Formula	Symmetry	Case	Method	Remark	Initial-state contribution to the S 2p core-level shift relative to substitutional S on the Si site in charge state 0 [eV]
diamond cubic silicon	Fd3̄m	S–S complex (S(Si)–S(Si)), charge 0, atom: S with 3 Si at 2.30 to 2.31 Å, part of the defect	r²SCAN ΔSCF	such values missed their lab check, which had only other elements; one k-point can split like atoms by about 0.3 eV	-0.67